In-Ga-Zn oxide (amorphous, 2:1:2 metal atomic ratio), O atom (bonded to 1 In and 2 Ga; to 2 In and 2 Ga without the defect; 3.69 Å from the defect) at interstitial H (charge -1; as H on metal; nearest metals In at 1.8 Å, In at 2.2 Å, Ga at 2.7 Å, Zn at 2.8 Å and Ga at 2.9 Å)
functional: HSE06 on r²SCAN geometries
remark: such values missed their lab check; a learned potential made the glass; usually not the lowest form at this charge
¹⁷O quadrupolar coupling constant C_Q: 5.52 MHz

reaction Ir(MeCp)(cod)* → Ir(MeCp)* + cod* on Ir(111) precovered with 7.4 O per nm², 1.61 nm² cell, cod: 1,5-cyclooctadiene
functional: optB88-vdW//rev-vdW-DF2
remark: the same calculation in rev-vdW-DF2 missed its lab check on clean surfaces' barriers; DFT didn't follow the whole path
transition-state energy referenced to the vapor-phase reactant: 0.25 eV